Simulation summary

Compound, Symmetry, Theory, Remark, Excess enthalpy over a mechanical mixture of I4/mmm TiAu3 and I4/mmm TiAg3 [meV/atom]
Ti2Ag5Au, Cmmm, GGA-PBEsol, doubtful: the cell and its end members may not have kept one structure, -7.853